Computed values

compound; case; method; remark; NQCC C_Q for ¹⁷O [MHz]
amorphous InGaZnO4 of low density (5.24 g/cm³); O atom (bonded to 3 Ga at 1.87 to 1.91 Å), defect-free, quenched sample 4; HSE06 on r2SCAN geometries; "such values missed their lab check; a learned potential made the glass"; 5.87